Compound  Space group  Case  Method  Remark  Calculated band gap [eV]
MgNiTh2N4  Pmm2  +4.5% shear strain between [001] and [100]  hybrid DFT (HSE06)  doubtful  0.90
Ba2H2S  I4/mmm  -  B1WC  -  3.39
SnSr2Te3  Immm  -  DFT (PBEsol)  -  1.18
TaIr2B4  Immm  -  hybrid DFT (HSE06)  -  0.00
AgCu3Fr2Rb2Te4  Cm  -  hybrid DFT (HSE06)  -  1.23
CuGeTi2  P4/mmm  -  HSEsol  -  0.00
K3ScCl6  R-3  +2.4% uniaxial strain along [0001]  HSE12  -  6.36
AsNbRu  F-43m  -  revPBE0  -  1.67
CrIrTa2  P4/mmm  at 4 GPa  HSEsol  -  0.00
Mg2AgInSe4  I-42m  -  LDA (VWN)  -  0.98
ordered In0.5Ga0.5  Fd-3m  -  hybrid DFT (HSE06)  -  0.00
In3PSb2  Imm2  -  hybrid DFT (HSE06)  -  0.38